ωB97M-V//r2SCAN+rVV10 gives ethylene glycol adsorbed on hydroxylated α-Al2O3(0001), with 15.3 bridging OH per nm² (molecular adsorption, coverage 0.73 nm⁻²) (remark: not checked against measurements) an adsorption energy (negative if bound) of -0.98 eV.

LAK gives YNiAl (P-62m) (r2SCAN structure) a product ρλ of resistivity and mean free path (constant mean free path, along a) of 17.8 ×10⁻¹⁶ Ω m², a product ρλ of resistivity and mean free path (constant mean free path, along c) of 7.64 ×10⁻¹⁶ Ω m² and a product ρλ of resistivity and mean free path (constant mean free path, from the conductivity's mean over directions) of 12.3 ×10⁻¹⁶ Ω m².

RPBE//rev-vdW-DF2 predicts that CH3CH2CH2CH3(a) → CH3CH2CH2CH2(a) + H(a) on the Si-terminated (111) face of TiSi2, Strukturbericht C54 has an energy of the transition state relative to the gas-phase reactant of 1.98 eV.

HSE06 at r2SCAN's lattice predicts that interstitial H in InGaZnO4 (P2/m) (Ga and Zn ordered in rows, charge +1, C1 but nearly Cs symmetry, local vibrational mode: the 2nd highest of 3, a bend or wag of H across its bond to O) has a harmonic wavenumber of 876 cm-1.

harmonic transition-state theory on RPBE//rev-vdW-DF2 predicts that the bond-breaking step Si2H6* → SiH3SiH2* + H* on fluorine-precovered molybdenum (110), 7.1 F nm⁻² (cell cross-section 1.12 nm^2) (remark: the barrier may be far too high, as the path may not begin at the reactant's lowest pose; the layer rearranges into a higher form than its reference, and a lower one may exist) has a log10 of the reaction probability per collision from the gas (300 °C, if the layer doesn't block it) of 0.0.

rev-vdW-DF2//r2SCAN+rVV10 predicts that the etch step F2(g) → F (on a further Si) + F (on its neighbour Ge and a further Si), with the surface's Ge-Si parted (the first reaction of F2 near the Ge-Ge back bond of (*Ge)GeF3; once the site has reacted with 2 F2) on Si0.5Ge0.5(100)-(2×1) surface, each dimer atom capped by one F (1.22 nm^2 surface supercell) (remark: r2SCAN+rVV10 missed its lab check on barriers; another bond may react more easily; one random arrangement of the alloy; the saddle may be that of another motion) has an activation barrier (from the adsorbed state) of 0.03 eV, a transition-state energy (relative to the separated reactants) of -0.06 eV, a reverse barrier of 5.59 eV and an overall barrier (largest rise from any state to a later one) of 0.03 eV.

HSE06 on r2SCAN+rVV10 geometries predicts that Sn-substituted brookite TiO2 (4 Sn replacing Ti per 8 formula units) (a single unstressed quasi-random cell) (remark: the same calculation in r2SCAN+rVV10 missed its lab check; these methods wrongly put other TiO2 phases below rutile; the brookite cell's phonons weren't tested) has an energy relative to the rutile phase of 55.8 meV per formula unit.

DFT-LDA gives rutile-type TiO2 with 1 Lu and 1 Ta substituted on the Ti sublattice per 8-formula-unit cell (minimum-energy arrangement among those tried, cell and ions relaxed to zero stress, Cm, a ≤ b along the undistorted rutile axes, single-domain state, fixed cell, 0 K) (remark: the same calculation in r2SCAN+rVV10 missed its lab check; the cell is polar, so this may be a frozen ferroelectric's response; undoped rutile TiO2 comes out much too soft) a permittivity between fields of ±1 MV/cm (along b) of 136, a polarization induced by 1 MV/cm (along b, in the stiffer sense) of 10.69 μC/cm², an energy density stored at 1 MV/cm (along b, in the stiffer sense) of 4.96 J/cm³, a polarization induced by 1 MV/cm (along b, in the softer sense) of 13.14 μC/cm² and an energy density stored at 1 MV/cm (along b, in the softer sense) of 6.80 J/cm³.

PBEsol + Boltzmann transport predicts that annealed fcc Cu(111) surface with 4.5 randomly deposited O atoms per nm² (mean of 2 realizations, slab cross-section 89 Å²) (remark: the same calculation in r2SCAN missed its lab check) has a diffuseness 1 - p of electron scattering (share of drift momentum lost, 0 if specular) of 0.758 and an added resistivity times thickness per surface of a thick film of 8.76 μΩ cm nm.

DFT (r2SCAN) gives LaOs2Si2 (I4/mmm) (r2SCAN-optimized geometry) a product ρλ of resistivity and mean free path (constant mean free path, along a) of 22.9 ×10⁻¹⁶ Ω m², a product ρλ of resistivity and mean free path (constant mean free path, along c) of 10.0 ×10⁻¹⁶ Ω m² and a product ρλ of resistivity and mean free path (constant mean free path, from the conductivity's mean over directions) of 16.1 ×10⁻¹⁶ Ω m².

DFT (r2SCAN) gives an O atom (bonded to 1 Ga and 2 Zn; 3.91 Å from the defect) at interstitial H (charge +1; as a hydroxyl; nearest metals Ga at 2.4 Å, Zn at 2.6 Å, Zn at 2.7 Å, Zn at 2.8 Å and Ga at 3.2 Å) in amorphous In-Ga-Zn-O (In:Ga:Zn = 1:3:6) (remark: such values missed their lab check; a learned potential made the glass) a quadrupole coupling C_Q of ¹⁷O of 5.42 MHz and a field-gradient asymmetry η of 0.78.

rev-vdW-DF2 gives Ti in place of one Al atom 2.5 Å below the Al/Sc-terminated Al3Sc(111) surface a height of Ti above the clean surface's top atoms of -2.45 Å, a displacement of Ti from the lattice site of 0.06 Å, a distance from Ti to the nearest Al of 2.83 Å, a distance from Ti to the nearest Sc of 2.89 Å, a Bader charge of Ti of 0.57 e and a largest displacement of a host atom of 0.11 Å.

ωB97M-V/SMD//B3LYP-D4 with no outer waters gives Bi(HO2)2(H2O)4⁺ (aq) (roughly octahedral, singlet, ligand bound by 2 O, protonated at O ×2; ligand, in any protonation state: peroxide) a lowest Wiberg bond order from Bi to the ligand's O of 0.57, a highest Wiberg bond order from Bi to the ligand's O of 0.58, a lowest Wiberg bond order from Bi to water of 0.15 and a highest Wiberg bond order from Bi to water of 0.27.

PBE0-D3(BJ)//ωB97X-D3(BJ) gives gaseous InClBr (name: bromochloroindium) (remark: not checked against measurements) a vertical ionization energy of 8.91 eV, an adiabatic ionization energy of 7.98 eV, a vertical electron affinity of 2.62 eV, an adiabatic electron affinity of 3.21 eV and an anion vertical detachment energy of 3.57 eV.

r2SCAN+rVV10 predicts that N-substituted m-phase ZrO2 (P21/c) with an anion-site N fraction of 3.12% and a compensating O-vacancy fraction of 1.56% (Zr32O61N2 cell, energetically most favorable orientation of this phase when held to the polar phase's (001) plane at -2% equibiaxial strain) has a volume per cation site of 34.14 Å³ and a mean in-plane stress (positive if tensile) of -9.8 GPa.

r2SCAN+rVV10 predicts that a 6-atom Au cluster on Ru(0001), with a full layer of H in fcc hollows (lowest in energy among the heaped or upright isomers) has a shortest Au-Au distance within the cluster of 2.70 Å, a shortest distance to a surface H atom of 1.84 Å, a net Bader charge on the cluster of -0.32 e, a net Hirshfeld spin moment on the cluster of 0.0 μB and an adhesion energy against the free cluster frozen in this shape (positive if bound) of 5.93 eV.